{"formula": "SiH4 adsorbed on Si-terminated PtSi(011) (axes b < a < c) carrying 17.7 preadsorbed Pt per nm²", "case": "1.58 nm² cell", "xc": "rev-vdW-DF2", "remark": "an adsorbed state may be short-lived; it may split as it lands", "length of the longest Si-H bond within the adsorbed species [Å]": 1.52}
{"formula": "Si2H6 adsorbed on the Si-terminated (111) face of C54-type TiSi2 after preadsorption of 5.9 I atoms per nm²", "case": "1.36 nm² cell", "xc": "rev-vdW-DF2", "remark": "the layer has a lower arrangement that the search missed", "length of the longest Si-H bond within the adsorbed species [Å]": 1.50, "d(Si–Si) in the adsorbate [Å]": 2.35}
{"formula": "SiH4 adsorbed on Ru/Si-terminated CsCl-type RuSi(110) precovered with 12.3 F per nm²", "case": "0.97 nm² cell", "xc": "rev-vdW-DF2", "remark": "the surface itself rearranges; the layer rearranges into a lower form than its reference; an adsorbed state may be short-lived; only a state on top of the layer, and a chemisorbed one may have been missed; it may split as it lands; the layer has a lower arrangement that the search missed; may include a further rebuilding of the surface", "length of the longest Si-H bond within the adsorbed species [Å]": 1.50}